Crystal  Space group  System  Functional  Remark  Result
TiNbRu2  -  (110) film, around 9 angstroms thick, outermost ruthenium swapped out for iridium  DFT-PBEsol  doubtful  N(E) within ~0.2 eV of EF 0.608 states/eV per atom
tetragonal tungsten disilicide  I4/mmm, #139  (100) face, d_slab = 4.8 Å  DFT-PBE  -  N(E) within ~0.2 eV of EF 0.863 states/eV per atom
rock salt hafnium monocarbide  Fm-3m, #225  (001) face, d_slab = 13.9 Å  RPBE  -  N(E) within ~0.2 eV of EF 0.127 states/eV per atom
PtCu2Al2  C2/m, #12  -  DFT-r2SCAN  -  N(E) within ~0.2 eV of EF 0.278 states/eV per atom
beta-diniobium nitride  -  (11-20) face, d_slab = 5.2 Å  DFT (LDA)  -  N(E) within ~0.2 eV of EF 0.860 states/eV per atom
ordered Ta0.5Nb0.5C  P4/mmm, #123  -  DFT-PBEsol  -  N(E) within ~0.2 eV of EF 0.328 states/eV per atom; mean Fermi speed 8.798 10⁵ m/s
Ti3MoN2  Imm2, #44  (010) face, d_slab = 6.2 Å  DFT-r2SCAN  -  N(E) within ~0.2 eV of EF 0.825 states/eV per atom
ordered Hf0.5Zr0.5H2  C2/m, #12  -  DFT (LDA)  -  N(E) within ~0.2 eV of EF 0.199 states/eV per atom